crystal; case; functional; remark; result
bare Ta(110); O atom (bonded to H and C, and to 2 Ta of the surface) of intact adsorbed acetic acid, coverage 0.81 per nm²; RPBE ΔSCF on r2SCAN+rVV10 geometries; "not checked against measurements; at best metastable, as a reacted form is lower"; O 1s BE shift (adsorbate-free surface WF added, ref. O bound to H and C in AcOH gas) -1.26 eV
H/Ru(0001) (1 ML, fcc hollow); O atom (bonded to S) of intact adsorbed SO2, surface coverage 0.99 nm⁻²; RPBE ΔSCF on r2SCAN+rVV10 geometries; "not checked against measurements; a bond of the surface opens"; ΔBE(O 1s) vs. O bonded to S in SO2(g) (adsorbate-free surface work function Φ added) -4.82 eV
monoclinic HfO2; Co interstitial defect, charge -1, atom: O with 4 Hf at 2.09 to 2.35 Å, 2.9 Å from the defect; r2SCAN ΔSCF; such values missed their lab check; "O 1s binding energy shift with respect to the corresponding site in the pristine bulk -0.64 eV; O 1s XPS chemical shift vs. the mean of all oxygen sites in the defect-free crystal -0.39 eV; initial-state contribution to the O 1s core-level shift relative to the same site in the perfect crystal -0.51 eV; final-state term of the O 1s CLS (referenced to the equivalent site in the defect-free bulk) -0.13 eV"
amorphous SiO2 with 2.1 OSiMe3 and 2.1 OH per nm²; "O atom (in CO; bonded to C) of reacted CO (turned into C2H3O (with CH3 from the slab, on Si)), coverage 0.69 per nm²"; PBEsol ΔSCF on r2SCAN+rVV10 geometries; "not checked against measurements; one small patch, and a learned potential made the glass; the surface is metastable, as it has a lower form; other products may be lower"; EB(O 1s) − EB(O 1s, O bonded to C in CO gas) -6.14 eV
In-Ga-Zn oxide (amorphous, 3:1:1 metal atomic ratio); O atom (neighbours Ga at 1.89 Å (which has 4 O), Zn at 2.03 Å (4 O), In at 2.23 Å (5 O), In at 2.39 Å (6 O)), no defects, quench #5; HSE06 ΔSCF on r2SCAN geometries; "not checked against measurements; a learned potential made the glass"; O 1s core-level binding energy shift relative to the O average in the defect-free film 0.11 eV
In-Ga-Zn oxide (amorphous, 2:1:3 metal atomic ratio); O atom (neighbours Zn at 2.00 Å (which has 4 O), In at 2.05 Å (5 O), In at 2.13 Å (6 O), Zn at 2.18 Å (5 O)), no defects, quench #6; r2SCAN ΔSCF; "not checked against measurements; a learned potential made the glass"; O 1s core-level binding energy shift relative to the O average in the defect-free film -0.29 eV
In-Ga-Zn oxide (amorphous, 1:1:4 metal atomic ratio); "O atom (neighbours Ga at 1.93 Å (which has 5 O), Zn at 2.02 Å (5 O), Ga at 2.05 Å (5 O), In at 2.20 Å (5 O); 2.44 Å from the defect) at interstitial H (charge -1; as H on metal; nearest metals Zn at 1.8 Å, Ga at 1.8 Å, Zn at 2.2 Å, Zn at 2.5 Å and Zn at 2.7 Å)"; HSE06 ΔSCF on r2SCAN geometries; "not checked against measurements; a learned potential made the glass; usually not the lowest form at this charge; without the cell's charged background, about 0.2 eV higher per unit of positive charge"; O 1s core-level binding energy shift relative to the O average in the defect-free film -0.48 eV
layer of SiO2 on top of Si3N4; "O atom (bonded to 2 Si at 1.61 to 1.62 Å with an angle of 130°; 4.6 Å from the defect's centre; 1.6 Å into the amorphous SiO2 from the interface) at an O vacancy (charge 0; 0.2 Å into the amorphous SiO2 from the interface) in a stack"; PBEsol ΔSCF on HSE06 geometries; "atoms' shifts narrowly missed their lab check; one small model of the interface"; "core-level shift (CLS) of O 1s from its mean binding energy inside the pristine (defect-free) amorphous SiO2 -0.39 eV; initial-state term of the O 1s XPS chemical shift, measured from the mean peak position within the amorphous SiO2 layer of the model without the defect -0.04 eV; final-state term in ΔEB(O 1s), taking the interior mean of the defect-free amorphous SiO2 as zero -0.35 eV"
α-SnO; H interstitial defect neighboring N at the O position, charge 0, atom: O with 4 Sn at 2.10 to 2.26 Å, 4.0 Å from the defect; HSE06 ΔSCF on r2SCAN geometries; such values missed their lab check; O 1s binding energy shift with respect to the pristine bulk 0.35 eV
a-Al2O3-coated a-InGa3Zn2O8; "O atom (bonded to 1 Al at 1.74 Å, 1 Zn at 1.97 Å and 1 In at 2.18 Å; 3.1 Å from the defect's centre; 2.0 Å into the amorphous InGa3Zn2O8 from the interface) at an O vacancy with added S (charge 0; 0.6 Å into the amorphous Al2O3 from the interface) in a stack"; HSE06 ΔSCF; "atoms' shifts narrowly missed their lab check; one small model of the interface; includes a wider rearrangement of the stack"; core-level shift (CLS) of O 1s from its mean binding energy inside the pristine (defect-free) amorphous InGa3Zn2O8 -0.35 eV
a-In-Zn-O (cation ratio In:Zn = 5:1); O atom (neighbours In at 2.08 Å (which has 6 O), In at 2.17 Å (6 O), In at 2.28 Å (5 O), In at 2.29 Å (6 O)), no defects, quench #7; r2SCAN ΔSCF; "not checked against measurements; a learned potential made the glass"; O 1s core-level binding energy shift relative to the O average in the defect-free film 0.12 eV
In-Ga-Zn oxide (amorphous, 1:4:1 metal atomic ratio); "O atom (of a hydroxyl; neighbours Ga at 2.08 Å (which has 5 O), Ga at 2.12 Å (5 O), In at 2.28 Å (3 O); H at 0.974 Å; 0.97 Å from the defect) at interstitial H (charge -1; as a hydroxyl; nearest metals Ga at 2.4 Å, Ga at 2.5 Å, In at 2.5 Å, Ga at 3.3 Å and Ga at 3.5 Å)"; HSE06 ΔSCF on r2SCAN geometries; "a learned potential made the glass; the structure isn't a minimum in HSE06; metals trap two of the electrons, and in HSE06 such forms are almost never as stable as charge +1; includes a lasting rearrangement of the glass; without the cell's charged background, about 0.2 eV higher per unit of positive charge"; O 1s core-level binding energy shift relative to the O average in the defect-free film 1.33 eV